Si at the (11-24)[1-100] symmetric tilt grain boundary in hcp Ru, one solute atom per 0.65 nm²
functional: r2SCAN
remark: this method missed its lab check
segregation energy at the preferred site with respect to the substitutional position in bulk Ru (negative = exothermic): -1.17 eV